Computed values

* ZrCoC in P-62m, neutral C self-interstitial, 27-atom cell: HSEsol density of electronic states g(E) within roughly 0.4 eV on either side of the Fermi level 0.198 states/eV per atom, spin polarization P close to the Fermi level 48.58 %, net spin magnetic moment per cell 10.07 μB, max. atomic spin moment m_s 1.521 μB